At the r2SCAN level, CSe2 [P-3m1] (remark: doubtful: it includes the strain energy of another functional's geometry) shows an E − E(Pbcn) of 831.8 meV atom⁻¹.
According to PBEsol, rutile tin dioxide has an E − E(Pbcn) of -14.59 meV atom⁻¹.